crystal  symmetry  system  functional  remark  nearest-neighbour distance dNN of Ar (neighbour: F), charge +2 [Å]  nearest-neighbour distance dNN of Ar (neighbour: F), charge 0 [Å]  nearest-neighbour distance dNN of Ar (neighbour: F), charge -2 [Å]  nearest-neighbour distance dNN of Ar (neighbour: F), charge -4 [Å]
orthorhombic F3Y  Pnma, no. 62  Ar in an interstitial position  DD-RSH-CAM  this charge state isn't settled  2.62  2.62  2.62  2.63